DFT results

| crystal | symmetry | case | functional | result |
|---|---|---|---|---|
| Cd4AlPTe4 | P21 | - | r2SCAN+rVV10 | density 5.44 g/cm^3; decomposition energy ΔEd (compound minus competing phases) 63 meV atom⁻¹; cohesive energy Ec 2.76 eV atom⁻¹ |
| monoclinic Ir1 Sb1 Te3 | Pc, #7 | NM calculation | r2SCAN+rVV10 | density 8.63 g/cm^3; cohesive energy Ec 3.77 eV atom⁻¹; density of states at the Fermi level 0.237 per eV per atom |